Compound	Symmetry	Case	Theory	Remark	Substitution energy [eV]
half-Heusler TiPtGe	F-43m	Nb substituting for Ti, 1 in 8	MACE-MPA-0 (machine-learned potential)	-	1.4
GeSi2C3	Cm, #8	B at the Si position (3-fold site), 1 in 12	DFT (PBEsol)	-	1.0
ZnGa2Se4	P-42m, #111	Bi at the Se position, 1 in 16	r2SCAN+rVV10	-	2.3
Nb4O5	P42/nmc	Lu substituting for Nb, 1 in 16	mBEEF	doubtful: it includes the strain energy of another functional's geometry	-1.4